DFT results

interstitial H near the HfO2/Si(001) interface (interface 2, HfO2 against the lower (001) face of Si, 7.9 Å into the Si, bonded to 2 Si when charged +1, to 1 Si when charged -1) was studied in r²SCAN (remark: one site in one model; its depth differs with its charge; the same calculation in HSE06 missed its lab check), where its effective correlation energy U (charge 0) equals 0.04 eV.